DFT results

compound & symmetry & case & theory & remark & result \\
\hline
Mo((CH3)3CN)(N(CH3)2)2 adsorbed on Mo(110) precovered with 9.1 O per nm² & - & slab area 1.75 × 10⁻¹⁴ cm² per cell & r2SCAN+rVV10//rev-vdW-DF2 & the same calculation in rev-vdW-DF2 missed its lab check on clean surfaces & formation energy ΔE$_{f}$ with respect to solid molybdenum and gaseous CH$_{4}$, NH$_{3}$ and H$_{2}$ 4.78 eV; change in adsorption energy relative to the clean surface (positive = weaker binding) 0.74 eV \\
a-In–Ga–Zn–O with cation ratio In:Ga:Zn = 2:1:2 & - & O atom (bonded to 2 In and 2 Zn; 3.49 Å from the defect) at an O vacancy holding one H (charge +1; as H on metal; the missing O was bonded to 3 In and 1 Zn; nearest metals Zn at 1.8 Å, In at 2.2 Å, In at 2.4 Å, In at 2.6 Å and In at 3.2 Å) & r²SCAN & not checked against measurements; a learned potential made the glass; without the cell's charged background, about 0.2 eV higher per unit of positive charge; with the core hole its sign may differ & initial-state contribution to the O 1s binding energy shift from the average over O atoms in the defect-free film -0.04 eV; initial-state contribution to the O 1s binding energy shift, referenced to the same atom with no defect present 0.03 eV \\
the gas-phase reaction Hf(NMe2)2(OiPr)2 → Hf(NMe2)2(OiPr) + OiPr & - & - & CCSD(T)//PBE0-D3(BJ) & not checked against measurements & bond-breaking enthalpy at 298 K 518.5 kJ/mol \\
zinc-blende AlP & F-43m & Mo on Al's site & r²SCAN & - & Bader charge on Mo for defect charge state q = +1 1.09 e \\
hafnium silicide HfSi & Pnma, #62 & Hf_Si–Si_i defect pair, lowest-energy configuration found & r²SCAN & - & defect relaxation volume (96-site supercell) 32.1 Å³; Bader charge on the Hf antisite 0.67 e; QTAIM charge of the Si interstitial atom -1.21 e \\
gas-phase dissociative ionization e⁻ + Ru(allyl)I(CO)2 → Ru(allyl)I(CO)⁺ + CO + 2 e⁻ & - & - & PBE0-D3(BJ)//ωB97X-D3(BJ) & not checked against measurements & thermochemical threshold at 0 K 9.36 eV \\
gas-phase DEA reaction RuF(CO)$_{2}$ + e⁻ → Ru(CO)$_{2}$⁻ + F & - & - & r2SCAN-D4//ωB97X-D3(BJ) & not checked against measurements & thermochemical threshold at 0 K 3.50 eV \\
amorphous In-Ga-Zn oxide (In:Ga:Zn = 4:2:3) & - & Ga atom (bonded to 4 O; 3.12 Å from the defect) at an O vacancy (charge 0; the missing O was bonded to 1 In, 1 Ga and 1 Zn; nearest metals In at 1.4 Å, Zn at 1.9 Å, Zn at 2.7 Å, Ga at 3.1 Å and In at 3.4 Å) & r²SCAN & such values missed their lab check; a learned potential made the glass; the sign means little, as η is near 1 & ⁷¹Ga C_Q -19.0 MHz; asymmetry η$_{Q}$ of the quadrupole coupling tensor 0.97 \\
atomic H adsorbate on the Si termination of CoSi$_{2}$(111) after preadsorption of I to an areal density of 6.3 atoms/nm² & - & slab area 1.12 × 10⁻¹⁴ cm² per cell & rev-vdW-DF2 & the layer rearranges into a lower form than its reference & net QTAIM charge on the adsorbate -0.30 e; adsorption-induced work function change -0.05 eV; top harmonic vibrational frequency of the adsorbed species 1751 1/cm \\
the gas-phase dissociative ionization e⁻ + Co(SiH3)(CO)4 → Co(CO)4 + SiH3⁺ + 2 e⁻ & - & - & PBE0-D3(BJ)//ωB97X-D3(BJ) & not checked against measurements; the double hybrid and the other functionals disagree & thermochemical threshold at 0 K 10.52 eV \\
gaseous MoMeCl3⁻ & - & quartet, anion of: trichloro(methyl)molybdenum & ωB97X-D3(BJ) & - & Hirshfeld charge of the molybdenum atom 0.43 e; Hirshfeld fragment charge of the CH3 ligand -0.26 e; minimum Hirshfeld charge on a single Cl atom -0.41 e; highest Hirshfeld charge on any Cl atom -0.35 e; unpaired spin population on molybdenum from Hirshfeld analysis 2.55; integrated Hirshfeld spin density on the methyl group 0.06 \\
intermetallic CoAl & Pm-3m, #221 & Co lattice sites left vacant at random, defect-to-lattice-site ratio 11.8:100, corresponding to 24% of the cobalt positions & r2SCAN on PBEsol geometries & - & DOS at E$_{F}$ 0.37 states/(eV atom) \\
clean W(110) vs. a-Si$_{3}$N$_{4}$, σ(NH$_{2}$) = 4.3 nm⁻², σ(NH) = 4.3 nm⁻² & - & initial uptake of bis(diethylamino)silane after the inhibitor aniline (100 Pa; a full layer wherever it stays), precursor partial pressure 10 Pa & transition-state theory on optB88-vdW//r2SCAN+rVV10 (no better than guessing on published processes) & r2SCAN+rVV10 missed its lab check on sticking probabilities; first steps on ideal surfaces, not a film's selectivity; one patch of a glass that a learned potential made; the slab has a lower form; this approach missed its lab check on selectivity; uptake on W(110) may be too high & log10 of the relative uptake rate on W(110) versus Si$_{3}$N$_{4}$ at 150 °C 11.4; log10 of the relative uptake rate on W(110) versus Si$_{3}$N$_{4}$ at 250 °C 10.7; log10 of the relative uptake rate on W(110) versus Si$_{3}$N$_{4}$ at 350 °C 10.1 \\
Cl-terminated Si$_{0.5}$Ge$_{0.5}$(100)-(2×1) with one Cl per dimer atom & - & etch step (*Ge)(*Si)(*SiCl)GeCl + Cl2(g) → (*Si)(*SiCl)GeCl2 + *GeCl (Cl2 breaking the Ge-Ge back bond), at the Ge that starts bonded to Cl at 2.16, Si at 2.40, Si at 2.47 and Ge at 2.44 Å, whose 2.44 Å bond breaks, 1.22 nm² cell & rev-vdW-DF2//r2SCAN+rVV10 & r2SCAN+rVV10 missed its lab check on barriers; a lower path may exist; one random arrangement of the alloy & intrinsic activation barrier (referenced to the adsorbed reactants) 0.85 eV; E$_{TS}$ (relative to separated reactants) 0.65 eV; E$_{a}$ (reverse) 2.00 eV; E$_{a}$,overall (largest value of later-state energy minus earlier-state energy) 0.85 eV \\
4H-SiC & P6$_{3}$mc, #186 & B$_{\mathrm{C}}$–H$_{\mathrm{i}}$ pair, lowest-energy configuration for each charge state & HSE06 & not checked against measurements & lowest principal value of the force dipole tensor at defect charge q = 0 (positive when it dilates the crystal) 5.5 eV; second-largest principal component of the elastic dipole tensor for charge state 0 (positive if the defect expands the lattice) 10.3 eV; P$_{1}$ in the 0 charge state (elastic dipole principal values ordered P$_{1}$ ≥ P$_{2}$ ≥ P$_{3}$, positive for dilatation of the crystal) 11.3 eV \\
Ruddlesden-Popper Sr3Ti2O7 with 1 Hf for Ti in 2 formula units & - & stress-free, space group C2 & r2SCAN+rVV10 & not checked against measurements & largest deviation of O from its ideal lattice site 0.31 Å \\
gas-phase dissociative electron attachment e⁻ + PtMe3(OH) → PtMe2(OH)⁻ + CH3 & - & - & CCSD(T)//ωB97X-D3(BJ) & not checked against measurements & thermochemical threshold at 0 K -0.20 eV \\
H-terminated Si(110) (one H per surface Si atom) & - & etch step (*Si)(*SiH)SiCl2 → the surface without it + SiCl2(g) (SiCl2 leaving; once the site has reacted with 1 HCl), simulation box with 1.25 nm² in-plane area & RPBE//r2SCAN+rVV10 & not checked against measurements & reaction energy (to the adsorbed products, before desorption) 0.20 eV \\
Si(OH)F$_{2}$-OSi(OH)$_{3}$ + HF$_{2}$⁻ + NH$_{4}$⁺ reaction (aqueous, Si-O cleavage, SiO$_{2}$ cluster model) & - & 3 additional explicit water molecules, 1 M preassociated etchant, associative pathway & ωB97M-V/SMD//B3LYP-D4 & this method missed its lab check & ΔG$_{TS4}$ relative to the sum of the isolated reactants (Si-O scission, T = 25 °C) -0.4 kJ/mol; product-complex free energy at 25 °C, referenced to the free reactants -19.5 kJ/mol \\
Gd-doped wurtzite AlN with Gd on 16.7% of cation sites & - & (0001) epitaxial film, -3% biaxial strain, alloy modeled by one Al$_{40}$Gd$_{8}$N$_{48}$ SQS & r²SCAN & the same calculation in r2SCAN+rVV10 missed its lab check & ε∞ (E ⊥ c) 4.82; out-of-plane optical dielectric constant (parallel to c) 4.99 \\
Ru(0001) (clean surface) & - & reaction Hf(NEtMe)4 → C12H31HfN4* + H* (by C-H scission; Hf(NEtMe)4 = tetrakis(ethylmethylamido)hafnium) at a full inhibitor layer of ethanol (bound by EtOH → C2H5O* + ½ H2; 5.7 per nm²), A = 1.57 nm², P = 10 Pa & transition-state theory on optB88-vdW//r2SCAN+rVV10 & not checked against measurements; a product has no bond to the surface, and might desorb; an unconfirmed saddle; the inhibitors move aside, over an unknown barrier; with estimated vibrations & log10(k_−1/s⁻¹) for the reverse step at 250 °C 9.3 \\
one He atom on free-standing monolayer 1H-WS2 with two S vacancies, one in each face and as close as they can be & - & - & r2SCAN+rVV10 & bonds of the sheet break open & zero-point vibrational energy (ZPVE) correction at the penetration transition state, referenced to the free gas 0.102 eV \\
zinc oxide ZnO & - & As$_{\mathrm{O}}$ defect, 1 × 10²⁰ cm⁻³ neutral defects, each with 1 unpaired spin & r2SCAN + T-matrix and Boltzmann transport & this method missed its lab check; leaves out scattering by the defect's spin or reorientation & mode-averaged phonon scattering rate at 1.5 THz due solely to defect-induced mass disorder 0.85 ns⁻¹; mode-averaged phonon scattering rate at 2 THz due solely to defect-induced mass disorder 3.4 ns⁻¹; mode-averaged phonon scattering rate at 3 THz due solely to defect-induced mass disorder 15 ns⁻¹; mode-averaged phonon scattering rate at 4 THz due solely to defect-induced mass disorder 8.8 ns⁻¹ \\
Pca2₁ Hf$_{0.5}$Zr$_{0.5}$O$_{2}$ with Mg on 3.12% and W on 3.12% of the cation sites & - & stress-free, Hf$_{15}$Zr$_{15}$MgWO$_{64}$ SQS supercell, one configuration & r2SCAN+rVV10 & - & Bader charge of Mg (average) 1.78 e; Bader charge of Hf (average) 2.73 e; Bader charge of Zr (average) 2.69 e; Bader charge of W (average) 3.14 e; Bader charge of O (average) -1.35 e \\
amorphous SiO2 with 4.1 OH per nm² & - & etch step (*O)2Si(OH)2 + HF(g) → (*O)2SiF(OH) + H2O(g) (HF replacing OH), at a site where one Si atom starts bonded to O at 1.60, O at 1.63, O at 1.64, O at 1.64 Å, 1.45 nm² cell & ωB97M-V//r2SCAN+rVV10 & not checked against measurements; one patch of a glass that a learned potential made; one site of one small amorphous model; the surface is metastable, as it has a lower form & adsorption energy before reaction (negative if bound) -0.54 eV; reaction energy from the separated reactants to the separated products -0.23 eV; minimum ΔE$_{rxn}$ over the sites sampled (separated reactants → separated products) -0.29 eV; final-state energy before desorption, relative to the separated reactants -0.40 eV; desorption energy of the gaseous reaction product 0.16 eV \\
glassy In$_{2}$O$_{3}$ & - & H atom (neighbours In at 1.91 Å (which has 5 O), In at 2.06 Å (5 O), In at 2.36 Å (5 O); nearest O at 2.76 and 2.78 Å) at an O vacancy holding one H (charge +1; as H on metal; the missing O was bonded to 4 In; nearest metals In at 1.9 Å, In at 2.2 Å, In at 2.3 Å, In at 2.5 Å and In at 3.7 Å) & LAK on r2SCAN geometries & such values missed their lab check, which had only other elements; a learned potential made the glass & electric quadrupole coupling constant C_Q of the ²H nucleus 0.052 MHz; asymmetry η$_{Q}$ of the quadrupole coupling tensor 0.22 \\
H2 adsorbed on Rh(211) & - & - & optB88-vdW//rev-vdW-DF2 & the same calculation in rev-vdW-DF2 missed its lab check & surface binding energy of the adsorbate, E$_{b}$ (negative if bound) -0.52 eV \\
gas-phase reaction WCl3 → WCl2 + Cl & - & - & a collision-limit estimate on ωB97M(2)//PBE0-D3(BJ) with Lindemann falloff & not checked against measurements; a ground state's spin is unsure & upper bound on the rate constant as log10(k/s⁻¹), 300 °C, 100 Pa N$_{2}$ -25.1 \\
Hf$_{0.5}$Zr$_{0.5}$O$_{2}$ (polar orthorhombic Pca2₁) doped with Y on 6.25% of the cation sublattice and charge-balanced by vacancies on 1.56% of O sites & - & in-plane cell vectors of the polar phase's (111) plane scaled by +1% biaxial strain, own orientation of lowest energy, one special quasi-random Hf$_{15}$Zr$_{15}$Y$_{2}$O$_{63}$ cell & r2SCAN+rVV10 & not checked against measurements & ΔE relative to the polar Pca2_1 film 0.0 meV per formula unit \\
3R-MoS$_{2}$ & R3m, #160 & La$_{\mathrm{Mo}}$ defect & HSE06 & - & closest lanthanum–sulfur distance, charge state 0 2.68 Å; La off-site displacement, q = 0 0.29 Å; closest lanthanum–sulfur distance, charge state -1 2.69 Å; La off-site displacement, q = -1 0.01 Å; closest lanthanum–sulfur distance, charge state -2 2.69 Å; La off-site displacement, q = -2 0.03 Å \\
gas-phase DEA reaction CrO$_{2}$Cl$_{2}$ + e⁻ → CrO$_{2}$Cl⁻ + Cl & - & - & CCSD(T)//ωB97X-D3(BJ) & not checked against measurements; some of this molecule's thresholds have a large triples correction & thermochemical threshold at 0 K -0.02 eV \\
gas-phase reaction B(OMe)3 → BH(OMe)2 + HCHO & - & - & PBE0-D3(BJ) & not checked against measurements & one-step enthalpy of the transition state relative to the reactants at 298 K 302.6 kJ/mol; Δ‡S (one step, 298 K, 1 bar) 2 J/(mol K) \\